First-principles data

Calculations on NbSn2 (space group Fddd) with r2SCAN yield a ρλ along the worst axis of 27.3 ×10⁻¹⁶ Ω m².
Calculations on Cu2F8HgNa (space group I422) with r2SCAN yield a ρλ along the worst axis of 80.6 ×10⁻¹⁶ Ω m² and a charge-current spin polarization Pj of 100 %.
With r2SCAN, we obtain for Ge4La2RhZn3 (space group P-4m2) a ρλ along the worst axis of 25.0 ×10⁻¹⁶ Ω m².
Calculations on Al2FePd5 (space group Pbam) with r2SCAN yield a ρλ along the worst axis of 21.1 ×10⁻¹⁶ Ω m² and a charge-current spin polarization Pj of 39 %.
Calculations on La8CoNiRh2 (space group Cmmm) with r2SCAN yield a ρλ along the worst axis of 30.7 ×10⁻¹⁶ Ω m².
Calculations on Cu2La3O8Sr (space group Amm2) with r2SCAN yield a ρλ along the worst axis of 825 ×10⁻¹⁶ Ω m² and a charge-current spin polarization Pj of -100 %.
Calculations on SrCaPt10 (space group Pmmm) with r2SCAN yield a ρλ along the worst axis of 15.9 ×10⁻¹⁶ Ω m².
With r²SCAN+rVV10, we obtain for Bi4Pd2Sr3 (space group C2/m) a ρλ along the worst axis of 297 ×10⁻¹⁶ Ω m².
With r2SCAN, we obtain for AlInOY4 (space group Cmcm) a ρλ along the worst axis of 92.7 ×10⁻¹⁶ Ω m².
Calculations on AmPd2Au3 (space group P6/mmm) with r2SCAN yield a ρλ along the worst axis of 25.2 ×10⁻¹⁶ Ω m².
Calculations on Ba2Au (space group C2/m) with r²SCAN+rVV10 yield a ρλ along the worst axis of 38.3 ×10⁻¹⁶ Ω m² and a charge-current spin polarization Pj of 3 %.
Calculations on Co4Si2Ti (space group P42/mnm) with r2SCAN yield a ρλ along the worst axis of 15.7 ×10⁻¹⁶ Ω m² and a charge-current spin polarization Pj of 52 %.